We ran r²SCAN+U on ZnInVF6 (C2) and found that its vibrational free energy (50 K) is 43 meV/atom, its vibrational free energy (100 K) is 39 meV/atom, its vibrational free energy (200 K) is 21 meV/atom, its vibrational free energy (298 K) is -7 meV/atom, its vibrational free energy (600 K) is -131 meV/atom and its vibrational free energy (1000 K) is -353 meV/atom.
We ran HSE06 + SOC on bismuth telluride (R3m) and found that its undoped carriers of each sign (300 K) is 1.7e+17 per cm³, its undoped carriers of each sign (600 K) is 5.4e+18 per cm³ and its undoped carriers of each sign (900 K) is 2.2e+19 per cm³.
When Ba4Sb2O (I4mm) is calculated with r²SCAN+rVV10 and r²SCAN (remark: signs depend on the cell's orientation), the piezoelectric stress coefficient (e15) is 0.14 C/m², the piezoelectric stress coefficient (e31) is -0.07 C/m² and the piezoelectric stress coefficient (e33) is 0.74 C/m².
We ran r2SCAN meta-GGA on LaY3V4O16 (C222) and found that its vibrational free energy (50 K) is 71 meV/atom, its vibrational free energy (100 K) is 70 meV/atom, its vibrational free energy (200 K) is 60 meV/atom, its vibrational free energy (298 K) is 44 meV/atom, its vibrational free energy (600 K) is -43 meV/atom and its vibrational free energy (1000 K) is -212 meV/atom.
We ran r²SCAN+U on AgMnPdO4 (Imma) and found that its vibrational free energy (50 K) is 63 meV/atom, its vibrational free energy (100 K) is 61 meV/atom, its vibrational free energy (200 K) is 51 meV/atom, its vibrational free energy (298 K) is 33 meV/atom, its vibrational free energy (600 K) is -57 meV/atom and its vibrational free energy (1000 K) is -233 meV/atom.
We ran HSE06 + SOC on AlGeP (P3m1) and found that its undoped carriers of each sign (600 K) is 4.9e+14 per cm³ and its undoped carriers of each sign (900 K) is 4.8e+16 per cm³.
When LaPdIn (P-62m) is calculated with r2SCAN meta-GGA, the zero point swelling is 0.31 % of volume, the volume at 300 K is 24.54 Å³/atom, the density at 300 K is 8.12 g/cm³, the static bulk modulus is 79 GPa, the bulk modulus at 0 K is 79 GPa and the bulk modulus at 300 K is 77 GPa.
When PrZn2Al2 (I4/mmm) is calculated with r2SCAN meta-GGA, the percent change of axes for 1 percent of volume (a) is 0.35 and the percent change of axes for 1 percent of volume (c) is 0.30.
When langasite-type Sr3Fe3SbSi2O14 is calculated with r²SCAN+U and HSE06, the largest longitudinal e is 0.52 C/m², the largest longitudinal d is 10.6 pC/N, the largest shear d is 21.5 pC/N, the size of hydrostatic d is 0.0 pC/N, the largest longitudinal g is 85.6 mV m/N and the largest thickness coupling k2 is 1.8 %.
When Ta3B4 (Immm) is calculated with r2SCAN meta-GGA, the root mean square Fermi speed is 0.78 ×10⁶ m/s, the coupling weighted logarithmic mean phonon energy is 30 meV, the coupling weighted root mean square phonon energy is 46 meV, the lambda times mean square phonon energy is 780 meV², the phonon energy below which half of lambda lies is 22 meV and the highest phonon energy is 98 meV.
We ran r²SCAN+U on ZnNiScO4 (C2/c) (at 600 K) and found that its cubic forces at classical thermal displacements percent of harmonic is 24, its four phonon percent of heat carrying phonons scattering is 9 and its tunnelling percent of conductivity is 9.
When Ca4DyO(BO3)3 (Cm) is calculated with r2SCAN meta-GGA (remark: signs depend on the cell's orientation), the ions' part of the Pockels coefficient (r62) is -0.68 pm/V, the ions' part of the Pockels coefficient (r33) is 0.76 pm/V, the ions' part of the Pockels coefficient (r21) is -0.25 pm/V, the ions' part of the Pockels coefficient (r42) is -0.53 pm/V, the ions' part of the Pockels coefficient (r31) is 0.58 pm/V and the ions' part of the Pockels coefficient (r11) is 0.66 pm/V.
When BaBi2O5 (Cmcm) is calculated with HSE06 + SOC, the undoped conductivity over relaxation time (c, 300 K) is 9.8 ×10¹⁸ per Ω m s, the undoped conductivity over relaxation time (c, 600 K) is 21 ×10¹⁸ per Ω m s and the undoped conductivity over relaxation time (c, 900 K) is 33 ×10¹⁸ per Ω m s.
We ran r2SCAN meta-GGA on TiAu4 (I4/m) (at 600 K) (remark: metallic, and in good metals electrons carry most of the heat; the lattice part leaves out scattering by electrons, so may be too high) and found that its lattice thermal conductivity (a) is 1.2 W/(m K), its lattice thermal conductivity (b) is 1.2 W/(m K) and its lattice thermal conductivity (c) is 1.3 W/(m K).
We ran r²SCAN+rVV10 on Rb2AgVS4 (Fddd) (remark: without LO-TO splitting) and found that its top optical phonon is 480 cm-1.
When Ge3SiO8 (P3221) is calculated with r2SCAN meta-GGA (remark: signs depend on the cell's orientation), the Pockels coefficient (r11) is 0.82 pm/V and the Pockels coefficient (r41) is -0.15 pm/V.
We ran r²SCAN + SOC on electrons in Sr2Hf3O8 (C2/m) and found that its highest power factor over relaxation time (300 K) is 11 ×10¹⁰ W/(m K² s), its highest power factor over relaxation time (600 K) is 28 ×10¹⁰ W/(m K² s) and its highest power factor over relaxation time (900 K) is 45 ×10¹⁰ W/(m K² s).
We ran PBEsol on HSE06 bands on conduction electrons in B1 strontium oxide and found that its density of states mass of all valleys at 300 K is 1.2 m_e, its effective density of states at 300 K is 3.2 ×10¹⁹ per cm³, its modelled Seebeck coefficient at 1e18 per cm3 at 300 K is -460 μV/K, its modelled highest power factor at 300 K is 8.1 μW/(cm K²), its electronic permittivity is 3.40 and its static permittivity is 20.9.
When Ni3O4 (Cmmm) is calculated with r²SCAN+U, the isochoric specific heat at 298 K is 0.530 J/(g K).
When RhSi2O(PO4)3 (P321) is calculated with r2SCAN meta-GGA, the isochoric specific heat at 298 K is 0.619 J/(g K).
When MgAuF5 (P-1) is calculated with r2SCAN meta-GGA, the rms displacement at 298 K (F, a) is 0.137 Å, the rms displacement at 298 K (F, b) is 0.128 Å and the rms displacement at 298 K (F, c) is 0.134 Å.
We ran DFT (PBEsol) on LuFe4B (P6/mmm) and found that its plasma energy (carriers by spin, majority) is 2.9 eV, its states at Fermi level (carriers by spin, majority) is 0.34 per eV per atom, its electron phonon coupling lambda (carriers by spin, majority) is 0.32, its transport electron phonon coupling (carriers by spin, majority) is 0.32, its plasma energy (carriers by spin, minority) is 1.9 eV and its states at Fermi level (carriers by spin, minority) is 0.50 per eV per atom.
We ran r2SCAN meta-GGA on CaPd2P2 (I4/mmm) and found that its mean on site force constant (Ca) is 73 N/m, its mean on site force constant (Pd) is 69 N/m and its mean on site force constant (P) is 148 N/m.
We ran r²SCAN+rVV10 on SnP2Se6 (R3) and found that its nearest neighbours (P–Se) is 2.19 Å and its nearest neighbours (Sn–Se) is 2.73 Å.
When GaMoO3 (C2/c) is calculated with r²SCAN+U, the highest phonon frequency is 816 cm-1, the highest longitudinal phonon frequency at gamma is 803 cm-1, the mean phonon frequency is 374 cm-1, the Debye temperature of the mean phonon frequency is 717 K, the widest phonon gap is 31 cm-1 and the zero point energy is 69.5 meV/atom.
We ran PBEsol + SOC on HfAu (P4/nmm) and found that its plasma energy is 4.3 eV, its root mean square Fermi speed is 0.50 ×10⁶ m/s, its coupling weighted logarithmic mean phonon energy is 11 meV, its coupling weighted root mean square phonon energy is 13 meV, its lambda times mean square phonon energy is 47 meV² and its phonon energy below which half of lambda lies is 12 meV.
We ran r²SCAN+U on NaCeP2O7 (Pnma) (remark: has imaginary modes; without LO-TO splitting) and found that its top optical phonon is 1225 cm-1.
When SrMg(SO4)2 (R-3) (at 600 K) is calculated with r2SCAN meta-GGA, the lattice thermal conductivity is 1.3 W/(m K), the isotopically pure lattice thermal conductivity is 1.3 W/(m K), the lattice thermal conductivity in 100 nm grains is 1.2 W/(m K), the lattice thermal diffusivity is 0.43 mm²/s, the isochoric heat capacity is 3.02 MJ/(m³ K) and the heat capacity weighted anharmonic linewidth percent of frequency is 6.6.
When SrZn2As2 (P-3m1) is calculated with r2SCAN meta-GGA, the band edge's slope at 300 K (conduction edge at a fixed lattice) is -0.06 meV/K, the band edge's zero point shift (conduction edge at a fixed lattice) is -20 meV and the band edge's shift at 300 K (conduction edge at a fixed lattice) is -32 meV.
When conduction electrons in Al2SnO5 (Cmcm) is calculated with r²SCAN + SOC, the highest power factor over relaxation time (300 K) is 2.6 ×10¹⁰ W/(m K² s), the highest power factor over relaxation time (600 K) is 7.3 ×10¹⁰ W/(m K² s) and the highest power factor over relaxation time (900 K) is 13 ×10¹⁰ W/(m K² s).
We ran r²SCAN+U on YCrO3 (Pnma) and found that its percent change of axes for 1 percent of volume (a) is 0.29, its percent change of axes for 1 percent of volume (b) is 0.35 and its percent change of axes for 1 percent of volume (c) is 0.35.
When MgZnSe2 (Pmc21) is calculated with HSE06 hybrid DFT, the electronic permittivity is 5.02, the refractive index is 2.24, the birefringence is 0.030, the reflectance below the gap is 0.146 and the electronic polarisability is 13.3 Å³ per formula unit.